Task: estimate the r²SCAN result for La-substituted cubic SrTiO₃ (Pm-3m) ([La] = 6.2×10²⁰ cm⁻³, 3.7% of Sr sites) (periodic dopants in the neutral charge state, lattice vectors of the r2SCAN-relaxed undoped host, spin-orbit effects omitted) (remark: not checked against measurements; forms that distort the whole host were lower).
Answer: penetration of the Fermi level into the rigid conduction band of the undoped host filled with as many electrons 0.112 eV and D(E_F) for rigid bands of the pure host at matched electron density 9.3e+21 per eV per cm³

Q: What does r²SCAN give for In-doped wurtzite CdS (P6₃mc) with 6.25% of the Cd sites replaced by In (1.2×10²¹ cm⁻³) (neutral dopant repeated periodically, cell clamped at the dopant-free r2SCAN+rVV10 lattice, SO coupling ignored) (remark: not checked against measurements)?
A: The penetration of the Fermi level into the rigid conduction band of the undoped host filled with as many electrons is 1.348 eV and the D(E_F) for rigid bands of the pure host at matched electron density is 2.3e+21 per eV per cm³.

Task: estimate the r²SCAN result for InSb (F-43m) with Ge on 3.12% of the In sites (4.5×10²⁰ cm⁻³) (periodic array of neutral dopants, at the undoped r2SCAN+rVV10 lattice, no spin-orbit coupling) (remark: not checked against measurements; the sampled k-points may miss some valleys).
Answer: Fermi level referenced to the CBM in the charged, jellium-compensated undoped cell with as many conduction electrons 0.938 eV